{"formula": "rhombohedral Li8PuO6", "sg": "R-3", "xc": "r2SCAN meta-GGA", "density of states effective mass for electrons [m_0]": 4.9, "N_C (300 K) [per cm³]": 2.7e+20, "energy offset of the next same-spin conduction band [eV]": 0.64, "energy separation to the opposite-spin conduction band minimum [eV]": 1.10, "hole effective mass [m_0]": 25, "hole DOS mass m_dh [m_0]": 9.1}
{"formula": "cubic Ba4Sb6O19", "sg": "I23", "xc": "r2SCAN meta-GGA", "density of states effective mass for electrons [m_0]": 0.40, "N_C (300 K) [per cm³]": 6.3e+18, "energy distance from the lowest conduction band to the next [eV]": 2.26, "hole DOS mass m_dh [m_0]": 40, "effective valence band density of states (300 K) [per cm³]": 6.3e+21, "energy separation ΔE to the next valence band [eV]": 0.00}
{"formula": "orthorhombic Sr3Hf2O7", "sg": "Ccce", "xc": "r2SCAN meta-GGA", "density of states effective mass for electrons [m_0]": 1.3, "N_C (300 K) [per cm³]": 3.9e+19, "energy distance from the lowest conduction band to the next [eV]": 0.00, "hole effective mass [m_0]": 2.5, "hole DOS mass m_dh [m_0]": 4.4, "effective valence band density of states (300 K) [per cm³]": 2.3e+20}
{"formula": "monoclinic K2In2Sb2O", "sg": "C2/m", "xc": "r2SCAN+rVV10", "density of states effective mass for electrons [m_0]": 0.52, "N_C (300 K) [per cm³]": 9.4e+18, "energy distance from the lowest conduction band to the next [eV]": 1.38, "hole effective mass [m_0]": 0.42, "hole DOS mass m_dh [m_0]": 1.8, "effective valence band density of states (300 K) [per cm³]": 6e+19}
{"formula": "monoclinic BiInAl2Se6", "sg": "C2/c", "xc": "r2SCAN+rVV10", "density of states effective mass for electrons [m_0]": 1.6, "N_C (300 K) [per cm³]": 5.1e+19, "energy distance from the lowest conduction band to the next [eV]": 0.48, "hole effective mass [m_0]": 0.82, "hole DOS mass m_dh [m_0]": 0.86, "effective valence band density of states (300 K) [per cm³]": 2e+19}
{"formula": "tetragonal CuFeSe2", "sg": "P-42m", "xc": "r2SCAN meta-GGA", "density of states effective mass for electrons [m_0]": 2.9, "N_C (300 K) [per cm³]": 1.3e+20, "energy offset of the next same-spin conduction band [eV]": 0.00, "hole effective mass [m_0]": 0.69, "hole DOS mass m_dh [m_0]": 0.63, "effective valence band density of states (300 K) [per cm³]": 1.3e+19}
{"formula": "RbCuBr2F", "sg": "P21/m", "xc": "r2SCAN+rVV10", "density of states effective mass for electrons [m_0]": 7.0, "N_C (300 K) [per cm³]": 4.6e+20, "energy offset of the next same-spin conduction band [eV]": 0.00, "hole effective mass [m_0]": 3.0, "hole DOS mass m_dh [m_0]": 4.8, "effective valence band density of states (300 K) [per cm³]": 2.7e+20}
{"formula": "triclinic SrFe(SeO4)2", "sg": "P-1", "xc": "r2SCAN+U", "density of states effective mass for electrons [m_0]": 0.31, "N_C (300 K) [per cm³]": 4.4e+18, "energy offset of the next same-spin conduction band [eV]": 1.31, "energy separation to the opposite-spin conduction band minimum [eV]": 0.15, "hole effective mass [m_0]": 20, "hole DOS mass m_dh [m_0]": 13}
{"formula": "LiFe(AsO4)(CO3)", "sg": "P1", "xc": "r2SCAN+U", "density of states effective mass for electrons [m_0]": 15, "N_C (300 K) [per cm³]": 1.4e+21, "energy offset of the next same-spin conduction band [eV]": 0.23, "hole effective mass [m_0]": 27, "hole DOS mass m_dh [m_0]": 12, "effective valence band density of states (300 K) [per cm³]": 1.1e+21}
{"formula": "monoclinic In2UCl6", "sg": "P2_1/c", "xc": "r2SCAN+U", "density of states effective mass for electrons [m_0]": 18, "N_C (300 K) [per cm³]": 1.9e+21, "energy offset of the next same-spin conduction band [eV]": 0.00, "energy separation to the opposite-spin conduction band minimum [eV]": 0.87, "hole effective mass [m_0]": 21, "hole DOS mass m_dh [m_0]": 8.9}
{"formula": "monoclinic TlYGeS4", "sg": "P2_1/m", "xc": "r2SCAN+rVV10", "density of states effective mass for electrons [m_0]": 1.6, "N_C (300 K) [per cm³]": 5.2e+19, "energy distance from the lowest conduction band to the next [eV]": 0.35, "hole effective mass [m_0]": 1.2, "hole DOS mass m_dh [m_0]": 1.7, "effective valence band density of states (300 K) [per cm³]": 5.8e+19}
{"formula": "tetragonal Mg2CoH5", "sg": "I4mm", "xc": "r2SCAN meta-GGA", "density of states effective mass for electrons [m_0]": 1.1, "N_C (300 K) [per cm³]": 2.9e+19, "energy distance from the lowest conduction band to the next [eV]": 2.05, "hole effective mass [m_0]": 0.71, "hole DOS mass m_dh [m_0]": 0.69, "effective valence band density of states (300 K) [per cm³]": 1.4e+19}
{"formula": "orthorhombic Ca2GeSe4", "sg": "Pnma", "xc": "r2SCAN+rVV10", "density of states effective mass for electrons [m_0]": 1.8, "N_C (300 K) [per cm³]": 6.1e+19, "energy distance from the lowest conduction band to the next [eV]": 0.00, "hole effective mass [m_0]": 1.4, "hole DOS mass m_dh [m_0]": 2.4, "effective valence band density of states (300 K) [per cm³]": 9.4e+19}
{"formula": "monoclinic ordered Sr0.5Ca0.5GeO3", "sg": "C2/c", "xc": "r2SCAN meta-GGA", "density of states effective mass for electrons [m_0]": 0.44, "N_C (300 K) [per cm³]": 7.4e+18, "energy distance from the lowest conduction band to the next [eV]": 1.45, "hole effective mass [m_0]": 3.0, "hole DOS mass m_dh [m_0]": 3.5, "effective valence band density of states (300 K) [per cm³]": 1.7e+20}
{"formula": "monoclinic MnPtPaO6", "sg": "C2/c", "xc": "r2SCAN meta-GGA", "density of states effective mass for electrons [m_0]": 2.3, "N_C (300 K) [per cm³]": 8.6e+19, "energy offset of the next same-spin conduction band [eV]": 0.00, "hole effective mass [m_0]": 1.6, "hole DOS mass m_dh [m_0]": 1.7, "effective valence band density of states (300 K) [per cm³]": 5.6e+19}
{"formula": "orthorhombic IrSe2", "sg": "Pnma", "xc": "r2SCAN meta-GGA", "density of states effective mass for electrons [m_0]": 1.6, "N_C (300 K) [per cm³]": 5.3e+19, "energy distance from the lowest conduction band to the next [eV]": 0.00, "hole effective mass [m_0]": 1.3, "hole DOS mass m_dh [m_0]": 2.9, "effective valence band density of states (300 K) [per cm³]": 1.2e+20}